DFT results

monoclinic ordered MgSnAs1.5P0.5(100) surface [C2, #5] by r2SCAN+rVV10 -> surface energy 0.87 J/m2
tetragonal SnAg2BaS4 [I-42m, #121] by DFT-HSE06 -> calculated least direct gap 2.21 eV